Computed values

Formula, Symmetry, Case, Method, Remark, Result
Zr2TaRh, P4/mmm, "neutral antisite Rh on the Zr sublattice (Rh_Zr), 32 atoms per supercell", DFT (r2SCAN), -, "near-Fermi-level density of states (DOS, window half-width ≈ 0.4 eV) 0.795 states/eV per atom"
SrPdIn4, P2_1/m, "Ag-on-Pd substitution (Ag_Pd), substituted fraction x = 1/4", DFT (PBEsol), -, "near-Fermi-level density of states (DOS, window half-width ≈ 0.4 eV) 0.373 states/eV per atom"
Co6Al5Ge, Cmmm, -, hybrid DFT (HSE06), -, "near-Fermi-level density of states (DOS, window half-width ≈ 0.4 eV) 0.293 states/eV per atom; spin polarization near the Fermi level 8.57 %; largest atomic spin magnetic moment 0.846 μB"
Pd3Au3Ga2, P-62m, "Zn substituting for Pd, 1 in 9", EV93, -, "near-Fermi-level density of states (DOS, window half-width ≈ 0.4 eV) 0.371 states/eV per atom"
PdHF6, C2/m, "neutral F vacancy (V_F) (2-fold site), 32 atoms per supercell", r2SCAN-L, -, "near-Fermi-level density of states (DOS, window half-width ≈ 0.4 eV) 0.602 states/eV per atom"
Sc5FeZn4, P4/mmm, "Al substituting for Zn (next to 8 Sc and 6 Zn), 1 in 16", DFT (r2SCAN), -, "near-Fermi-level density of states (DOS, window half-width ≈ 0.4 eV) 0.678 states/eV per atom"
ZrNbSe2Te2, P2/m, -, HSEsol, -, "near-Fermi-level density of states (DOS, window half-width ≈ 0.4 eV) 0.422 states/eV per atom"
YScPt4Al2, P-6m2, "Ni substituting for Al, 1 in 8", r2SCAN+rVV10, -, "near-Fermi-level density of states (DOS, window half-width ≈ 0.4 eV) 0.488 states/eV per atom"
Ti5Ga3, C2/c, "neutral Ti vacancy (V_Ti) (6-fold site), 32 atoms per supercell", DFT (r2SCAN), -, "near-Fermi-level density of states (DOS, window half-width ≈ 0.4 eV) 0.661 states/eV per atom; spin polarization near the Fermi level -1.28 %; total spin magnetic moment of the cell 16.27 μB; largest atomic spin magnetic moment 0.835 μB"
HfTa4Nb2C7, P-1, "neutral Nb vacancy (V_Nb), 28 atoms per supercell", r2SCAN+SOC, -, "near-Fermi-level density of states (DOS, window half-width ≈ 0.4 eV) 0.242 states/eV per atom"
Hf2O, P4_2/mnm, -, DFT (r2SCAN), -, "near-Fermi-level density of states (DOS, window half-width ≈ 0.4 eV) 0.425 states/eV per atom"
Ti3IrPdIn3, P-6, "Mn-on-Ti substitution (Mn_Ti), substituted fraction x = 1/9", HSE12, "doubtful: the cells may be in different spin or electronic states, so their differences needn't come from the stated change", "near-Fermi-level density of states (DOS, window half-width ≈ 0.4 eV) 0.338 states/eV per atom; spin polarization near the Fermi level -0.43 %; total spin magnetic moment of the cell 4.503 μB"
PtNi2Cu3Al6, I4mm, "In-on-Al substitution (In_Al) (next to 6 Al, 2 Cu, 4 Ni and 2 Pt), x_In = 16.7%", rVV10, -, "near-Fermi-level density of states (DOS, window half-width ≈ 0.4 eV) 0.281 states/eV per atom"
W4CoCuAl10, P4/mmm, -, vdW-DF-cx, -, "near-Fermi-level density of states (DOS, window half-width ≈ 0.4 eV) 0.353 states/eV per atom; spin polarization near the Fermi level -36.08 %; largest atomic spin magnetic moment 1.189 μB"
LaY4Ag, P4/mmm, "Cd-on-Ag substitution (Cd_Ag), substituted fraction x = 1/4", DFT (r2SCAN), -, "near-Fermi-level density of states (DOS, window half-width ≈ 0.4 eV) 1.401 states/eV per atom"
CaPt2Au4, I4/mmm, -, DFT (PBEsol), -, "near-Fermi-level density of states (DOS, window half-width ≈ 0.4 eV) 0.431 states/eV per atom; G_VRH 43.18 GPa; Young's modulus E in the Hill approximation 118.6 GPa; elastic modulus C11 199.4 GPa; elastic modulus C12 153.3 GPa; elastic modulus C13 110.9 GPa"